Calculated properties

According to DFT (PBE), a (11-20)-oriented Al2AsBi surface [R3m] (8.6 Å film) has a surface energy of 0.41 J/m2.

According to DFT (PBE), the (010) surface of Hf3TiO8 [Immm] (10.1 Å film) has an electron affinity of 4.94 eV.

At the DFT (PBEsol) level, the Sn_Sb defect in AlGa2As2Sb [Pmn21] (1 in 4) shows a lattice constant a of 4.038 Å, a lattice constant b of 12.39 Å, a lattice constant c of 5.908 Å, a mean distance from the doped site to its 4 nearest neighbours of 2.617 Å and a change in volume per atom of -0.059 %.

According to PET-OMat-S (machine-learned potential), a (10-10)-oriented lonsdaleite-type tin surface (4.0 Å film, hydrogen-capped) has a surface energy relative to the bulk and H2 molecules of 0.339 J/m².

At the DFT (PBEsol) level, the (110) facet of cubic diamond (carbon) (10.1 Å film, hydrogen-capped) shows a distance between the film's outermost nuclei other than H of 8.755 Å and a shortest distance between two atoms other than H of 1.517 Å.

At the MACE-MPA-0 (machine-learned potential) level, TaSi3C4 [P-43m] shows a shear modulus (Hill average) of 80.61 GPa, a Young's modulus (Hill average) of 205.5 GPa, a highest zone-centre vibration of the computed cell of 665.4 cm⁻¹, an energy of mixing from SiC and TaC in the F-43m structure of 256.6 meV/atom, a Poisson's ratio (Hill average) of 0.275 and a longitudinal speed of sound in a polycrystal of 6.757 km/s.

According to DFT (PBEsol), the Va_Lu⁰ defect in potassium lutetium tetrafluoride (KLuF4) [R-3m] (24-atom cell, from the pure elements) (remark: doubtful) has a formation energy of 17.67 eV.

According to PBE+D3(BJ), Bi2Sb4Se2Te7 [C2/m] has a volume of 31.0 Å³/atom.

According to DFT (PBEsol), Ga5As4Sb [Cm] (remark: doubtful) has a lattice constant b of 4.072 Å.

At the DFT (r2SCAN) level, W substituting for Ta in ferroelectric LiTaO3 [R3c] (1 in 8) (remark: doubtful) shows a net spin moment of the cell of 0.333 μB and a largest spin moment on one atom of 0.227 μB.

At the PET-OMat-S (machine-learned potential) level, Cu2SnBi [P-6m2] shows an elastic constant C44 of 35.12 GPa, a Poisson's ratio (Hill average) of 0.331, a longitudinal speed of sound in a polycrystal of 3.463 km/s, a transverse speed of sound in a polycrystal of 1.741 km/s and an elastic Debye temperature of 212.1 K.

According to HSE06@PBE, the (11-20) surface of LaYO3 [P-3m1] (5.7 Å film) has an electron affinity of 1.21 eV.

At the DFT (PBEsol) level, Zn substituting for Co in CoNiAl2 [P4/mmm] (1 in 8) shows a substitution energy of 1.41 eV.

According to PET-MAD-S 1.6 (machine-learned potential), Ti2CTe2 [I4/mmm] (remark: doubtful: it includes the strain energy of another functional's geometry) has a formation energy of -0.63 eV/atom.

At the SevenNet-l3i5 (machine-learned potential) level, Si3C2Ge [I-4m2] (remark: doubtful: it relaxed to a cell whose proportions differ from the given one's by over 8%; without LO-TO splitting) shows a highest zone-center phonon frequency of 779 cm-1.

According to DFT (PBEsol), a neutral In-on-Ga antisite in In2GaAsSb2 [Pmn21] (24-atom cell, from the pure elements) (remark: doubtful) has a formation energy of 0.18 eV.

According to LAK, the Hg_Li defect in ferroelectric LN (1 in 8) (remark: doubtful: it includes the strain energy of another functional's geometry) has a substitution energy of 6.58 eV.

At the WC level, a slab cut parallel to the (100) plane of InPd2Sb (about 8 Å thick (on the ordered crystal's own axes)) shows a density of states within about 0.2 eV of the Fermi level of 0.449 states/eV per atom.

According to DFT (PBEsol), a (001)-oriented PdCoSi2 surface [P21] (4.6 Å film) has a surface energy of 1.21 J/m2.

At the PET-MAD-S 1.6 (machine-learned potential) level, WNbSi4 [P-1] shows a bulk modulus of 175 GPa.

According to LDA+SOC, a slab cut parallel to the (100) plane of Sn2Zn2Ba (about 7 Å thick, with Cs for the outermost Ba) has a density of states within about 0.2 eV of the Fermi level of 0.466 states/eV per atom.

At the DFT (r2SCAN) level, InGa3AlP5 [R3m] shows a calculated band gap of 1.54 eV.

At the SevenNet-l3i5 (machine-learned potential) level, Ir2Ca2SO5 [Cm] shows a volume of 12.7 Å³/atom.

At the DFT (LDA) level, the H_i⁰ defect in ZnCdMgO3 [Imm2] (30-atom cell, from the pure elements) (remark: doubtful: it includes the strain energy of another functional's geometry) shows a formation energy of 0.03 eV.

According to PET-OMat-S (machine-learned potential), Ga12SbTe8Se3 [P31m] (middle pair) (remark: doubtful: it includes the strain energy of another functional's geometry) has an interaction energy of the pair (negative for attraction) of 0.099 eV.

According to DFT (r2SCAN), the (001) surface of NaSbO2 [C2/c] (10.9 Å film) has an electron affinity of 2.90 eV.

At the DFT (PBE) level, the (110) surface of MoCrAl [I4mm] (11.0 Å film) (remark: doubtful) shows a mean distance to the nearest neighbour of 2.492 Å, a distance between the film's outermost nuclei of 9.087 Å and a shortest distance between two atoms of 2.387 Å.

At the DFT (PBEsol) level, the Va_N⁰ defect in MoW2N3 [R32] (24-atom cell) shows a density of states within about 0.4 eV of the Fermi level of 0.442 states/eV per atom.

According to PW91, a (001)-oriented PtTiSi surface [Pnma] (11.1 Å film) (remark: doubtful: it includes the strain energy of another functional's geometry) has a surface energy of 2.34 J/m2.

At the PET-OMat-S+D3(BJ) (machine-learned potential) level, a two-dimensional (2D) nanosheet of ZnPS3 [C2/m] (3 layers) shows a cleavage energy of 0.33 J/m2.

At the DFT (LDA) level, the (001) surface of bridgmanite (MgSiO3) [Pnma] (9.5 Å film) shows a surface energy of 1.79 J/m2.

According to DFT (PBEsol), the (001) surface of α-cristobalite GeO2 [P41212] (11.0 Å film) has an electron affinity of 6.10 eV.